## TaC in Fm-3m, free-standing 1.16 nm thick (111) film, 9 atomic layers, both faces Ta-terminated
PBEsol on rescaled r2SCAN geometries results
remark: this method missed its lab check on elements' work functions
work function: 4.81 eV

## S-adsorbed Cu(100) (θ = 3.9 S/nm², initially adsorbate-free surface), 1.01 nm² slab cell
RPBE//r2SCAN+rVV10 results
remark: r2SCAN+rVV10 missed its lab check on level shifts
work function: 5.03 eV
change in work function from the unmodified surface: 0.69 eV

## initially bare Rh(100), after adsorbing 13.9 F per nm², 1.15 nm² cell
r2SCAN+rVV10 results
remark: its electronic state is in doubt; this method missed its lab check on level shifts
work function: 7.61 eV
change in work function from the unmodified surface: 2.41 eV